First-principles data

HSE06 on r2SCAN geometries predicts that an O atom (bonded to 2 In and 1 Ga; 3.53 Å from the defect) at an O vacancy holding one H (charge -1; as H on metal; the missing O was bonded to 2 In and 2 Ga; nearest metals In at 1.6 Å, In at 2.1 Å, Ga at 2.2 Å, Ga at 2.3 Å and Zn at 3.4 Å) in amorphous phase of In-Ga-Zn-O with 2:3:1 cation stoichiometry (remark: such values missed their lab check; a learned potential made the glass; metals trap two of the electrons, and in HSE06 such forms are almost never as stable as charge +1) has an oxygen-17 quadrupolar coupling C_Q of 4.23 MHz.